Computed values

- the reaction SiH3N(CH3)2* → SiH2N(CH3)2* + H* on Ni/Si-terminated NiSi(010) (axes b < a < c): rev-vdW-DF2 TS Si···H distance (bond cleavage) 2.42 angstrom, modulus of the imaginary harmonic frequency of the transition structure on a rigid slab 191 cm⁻¹, net atomic Bader charges summed over the adsorbate in the transition state -0.40 e, zero-point vibrational energy correction to the forward reaction barrier -0.04 eV
- SiH₂I₂* → SiHI₂* + H* on CsCl-type RuSi(110), Ru/Si termination, 6.2 CO per nm² precoverage, 0.97 nm² cell: rev-vdW-DF2 TS Si···H distance (bond cleavage) 3.28 angstrom, modulus of the imaginary harmonic frequency of the transition structure on a rigid slab 383 cm⁻¹, net atomic Bader charges summed over the adsorbate in the transition state -0.32 e, zero-point vibrational energy correction to the forward reaction barrier -0.02 eV
- the reaction SiH2Cl2* → SiHCl2* + H* on Si-terminated IrSi(011) (axes b < a < c) precovered with 10.2 F per nm², 1.57 nm² cell: rev-vdW-DF2 (remark: the layer has a lower arrangement that the search missed; the surface itself rearranges; counts from the reactant's rearranged layer; the search may have missed a lower arrangement of the layer; may include a further rebuilding of the surface) TS Si···H distance (bond cleavage) 1.76 angstrom, modulus of the imaginary harmonic frequency of the transition structure on a rigid slab 78 cm⁻¹, net atomic Bader charges summed over the adsorbate in the transition state 0.21 e, zero-point vibrational energy correction to the forward reaction barrier 0.00 eV
- reaction SiH₂Cl₂* → SiHCl₂* + H* on Si-terminated NbSi₂(10-12) precovered with 3.9 N(CH₃)₂ per nm², 1.53 nm² cell: rev-vdW-DF2 (remark: the surface itself rearranges; the layer rearranges into a higher form than its reference, and a lower one may exist; getting through the layer probably has a higher barrier) TS Si···H distance (bond cleavage) 1.95 angstrom, modulus of the imaginary harmonic frequency of the transition structure on a rigid slab 106 cm⁻¹, net atomic Bader charges summed over the adsorbate in the transition state -0.83 e, zero-point vibrational energy correction to the forward reaction barrier -0.10 eV
- Si₂H₆* + F* → SiH₃SiH₂* + HF* over Mo(321) at an F precoverage of 10.8 per nm², 1.11 nm² cell: rev-vdW-DF2 (remark: the barrier may be far too high, as the path may not begin at the reactant's lowest pose) TS Si···H distance (bond cleavage) 1.90 angstrom, H–F distance in the transition state, forming bond 1.15 angstrom, modulus of the imaginary harmonic frequency of the transition structure on a rigid slab 724 cm⁻¹, net atomic Bader charges summed over the adsorbate in the transition state -0.34 e, zero-point vibrational energy correction to the forward reaction barrier -0.10 eV
- reaction Si3H8* + F* → SiH3SiH2SiH2* + HF* on Si-terminated PtSi(011) (axes b < a < c) precovered with 5.1 F per nm², 1.58 nm² cell: rev-vdW-DF2 TS Si···H distance (bond cleavage) 2.18 angstrom, H–F distance in the transition state, forming bond 1.60 angstrom, modulus of the imaginary harmonic frequency of the transition structure on a rigid slab 434 cm⁻¹, net atomic Bader charges summed over the adsorbate in the transition state 0.01 e, zero-point vibrational energy correction to the forward reaction barrier -0.08 eV
- H loss from SiH₃Cl* to form SiH₂Cl* and H* on the Si-terminated (112) facet of tetragonal-phase WSi₂ already carrying 14.5 Si adatoms per nm², 1.24 nm² cell: rev-vdW-DF2 (remark: the surface itself rearranges; the layer rearranges into a lower form than its reference; the search may have missed a lower arrangement of the layer) TS Si···H distance (bond cleavage) 1.66 angstrom, modulus of the imaginary harmonic frequency of the transition structure on a rigid slab 51 cm⁻¹, net atomic Bader charges summed over the adsorbate in the transition state -0.30 e, zero-point vibrational energy correction to the forward reaction barrier -0.04 eV
- bond scission step SiHCl₃* → SiCl₃* + H* on the Co/Si-terminated (100) facet of CoSi at an initial coverage of 8.5 Cl* per nm², 1.17 nm² cell: rev-vdW-DF2 (remark: the layer rearranges into a higher form than its reference, and a lower one may exist) TS Si···H distance (bond cleavage) 2.46 angstrom, modulus of the imaginary harmonic frequency of the transition structure on a rigid slab 415 cm⁻¹, net atomic Bader charges summed over the adsorbate in the transition state -0.26 e, zero-point vibrational energy correction to the forward reaction barrier -0.10 eV